Calculated properties

TiP-type AsZr (P63/mmc, no. 194), r2SCAN structure
functional: DFT-HSE06
ρ₀λ product along a (constant mean free path approximation): 24.9 ×10⁻¹⁶ Ω m²
ρλ along the c axis at constant λ: 39.3 ×10⁻¹⁶ Ω m²
product of bulk resistivity and electron mean free path ρ0λ (constant λ, conductivity averaged over directions): 28.4 ×10⁻¹⁶ Ω m²

hexagonal GePd2 (P-62m, no. 189), r2SCAN structure
functional: DFT-PBEsol
ρ₀λ product along a (constant mean free path approximation): 20.6 ×10⁻¹⁶ Ω m²
ρλ along the c axis at constant λ: 13.3 ×10⁻¹⁶ Ω m²
product of bulk resistivity and electron mean free path ρ0λ (constant λ, conductivity averaged over directions): 17.4 ×10⁻¹⁶ Ω m²

Rh3Te4 (rhodium telluride) (C2/m, no. 12), r2SCAN structure, axes b < c < a
functional: DFT-PBEsol
product of bulk resistivity and electron mean free path ρ0λ (constant λ, conductivity averaged over directions): 20.7 ×10⁻¹⁶ Ω m²

Pd3B (Pnma), r2SCAN structure, axes c < a < b
functional: r2SCAN+SOC
ρ₀λ product along a (constant mean free path approximation): 19.4 ×10⁻¹⁶ Ω m²
resistivity–mean free path product for transport along b, constant-λ approximation: 11.8 ×10⁻¹⁶ Ω m²
ρλ along the c axis at constant λ: 11.6 ×10⁻¹⁶ Ω m²
product of bulk resistivity and electron mean free path ρ0λ (constant λ, conductivity averaged over directions): 13.5 ×10⁻¹⁶ Ω m²